DFT results

We ran DFT (r2SCAN) on the ordered W₀.₇₅Mo₀.₂₅(110) surface (Fm3̄m) and found that its H₂O adsorption energy (r2SCAN) is -0.70 eV, its NH₃ adsorption energy (r2SCAN) is -1.10 eV and its H₂O adsorption energy minus NH₃ adsorption energy with the r2SCAN meta-GGA functional is 0.401 eV.

When interstitial Cl (Clᵢ) in Ca₄Ta₂O₉ (P3̄c1) is calculated with the study of a defect (r2SCAN, against HSE06's band edges), the defect formation energy E_f (EF at midgap, most favorable chemical potentials) is 2.75 eV and the interstitial formation energy at mid-gap (elemental reference) is 1.40 eV.

We ran DFT (r2SCAN) on KZnScS₃ (Cmcm) and found that its shear modulus of elasticity is 20 GPa and its Young modulus is 50 GPa.

When ordered Ga₀.₂₅Al₀.₇₅N (Pm) is calculated with r2SCANh, the atomic volume is 10.6 Å^3/atom.

When Ta2Tc (I4/mmm) is calculated with DFT (r2SCAN), the bulk modulus is 250 GPa.

We ran DFT (r2SCAN) on ordered Zr₀.₂₅Ti₀.₇₅ (P6₃/mmc) and found that its shear modulus of elasticity is 46 GPa and its Young modulus is 120 GPa.

We ran DFT (r2SCAN) on wadeite-type Rb₂TiSi₃O₉ and found that its shear modulus of elasticity is 56 GPa and its Young modulus is 135 GPa.

When Ti₄CN₂ (Cmcm) is calculated with r2SCAN+rVV10, the shear modulus of elasticity is 157 GPa and the Young modulus is 392 GPa.

When Hf2ReGa (P4/mmm) is calculated with DFT (r2SCAN), the theoretical density is 14.33 g/cm^3, the energy relative to the most stable decomposition products is -4 meV per atom, the crystal binding energy relative to isolated atoms is 6.30 eV per atom and the D(EF) is 0.18 per eV per atom.

When ZrTiPd (P4/nmm) (slab: large) is calculated with DFT (r2SCAN) (remark: −1.22 eV and −1.05 eV on other faces), the H adsorption energy (r2SCAN) is -0.95 eV.

When DyBeGe (P6̄m2) is calculated with DFT (r2SCAN), the bulk modulus is 97 GPa.

We ran r2SCAN+rVV10 on K2PbO2 (P-1) and found that its atomic volume is 21.8 Å^3/atom.

We ran DFT (r2SCAN) on UTiC2 (R-3m) (no spin) and found that its theoretical density is 10.35 g/cm^3, its crystal binding energy relative to isolated atoms is 6.88 eV per atom and its D(EF) is 0.642 per eV per atom.

We ran r2SCAN+rVV10 on the Bi₄Sb₃Te(101̄) surface (Pm) and found that its E_surf is 0.36 J m-2.

We ran DFT (r2SCAN) on Ru₂SiB₂ (I4/mmm) and found that its shear modulus of elasticity is 177 GPa and its Young modulus is 443 GPa.

We ran DFT (r2SCAN) on the (100) surface of Nb3Ir (Pm-3n) (remark: on the Nb side of (100), O next to Nb, H to Ir) and found that its DFT-r2SCAN energy of side-by-side H₂O dissociation products is -2.03 eV.

We ran DFT (r2SCAN) on the Mg₂RhAg(001) surface (P4/mmm) and found that its E_surf is 0.93 J m-2.

When the Sr₃Ga₅(101̄0) surface (P6₃/mmc) is calculated with DFT (r2SCAN), the workfunction is 2.63 eV.

We ran DFT (r2SCAN) on WC-type ruthenium monoboride and found that its theoretical density is 9.23 g/cm^3, its energy relative to the most stable decomposition products is -58 meV per atom, its crystal binding energy relative to isolated atoms is 6.58 eV per atom and its D(EF) is 0.25 per eV per atom.

When MgGa₂SiN₄ (Pmn2₁) is calculated with a search for surface states (r2SCAN) (remark: may differ on a face or cut of like energy), the calculated band gap of the surface at the semilocal level is 2.88 eV.

We ran r2SCAN+rVV10 on a neutral vacancy on the Se sublattice (V_{Se}) in HgIn₄Te₂Se (P2/m) and found that its vacancy-induced change in total magnetic moment is 0.00 Bohr magnetons.

We ran DFT (r2SCAN) on a dilute Os dopant in Ti₃InC₂ MAX phase and found that its dissolution energy of osmium is 0.72 eV, its solution enthalpy ΔH_sol of Os at the solid solubility limit is 0.96 eV and its ΔV per Os atom is -3.9 Å³.

We ran DFT (r2SCAN) on Ag9Si2O8(NO3) (P1) and found that its theoretical density is 6.34 g/cm^3, its energy relative to the most stable decomposition products is 8 meV per atom and its crystal binding energy relative to isolated atoms is 4.03 eV per atom.

We ran RPBE on the ordered Hf₀.₈Zr₀.₂N(001) surface (I4/m) (remark: on (001), N next to Hf, H to N) and found that its E_ads(dissociated NH₃, adjacent fragments, RPBE) is 0.08 eV.